DFT results

[r2SCAN+rVV10//rev-vdW-DF2] surface reaction CH3N(C)CH2CH2NCH_ads → CH3N(C)CH2CH2N_ads + CH_ads at the Al/Ni-terminated (110) surface of NiAl (remark: not checked against measurements): reaction energy with each species adsorbed separately = -0.30 eV
[RPBE//rev-vdW-DF2] elementary step CH2OH* + * → CHOH* + H* on NiSi2(111) with Si termination (remark: not checked against measurements): reaction energy with each species adsorbed separately = 0.93 eV
[optB88-vdW//rev-vdW-DF2] the reaction Si2H6* → SiH3SiH2* + H* on Sc/Si-terminated ScSi(010) (axes c < a < b) (remark: not checked against measurements): reaction energy with each species adsorbed separately = -0.38 eV
[RPBE//rev-vdW-DF2] C4* (star) → CCC* + C* on Rh(211), star-C4: three bare carbon atoms around a fourth (remark: not checked against measurements): reaction energy with each species adsorbed separately = -1.18 eV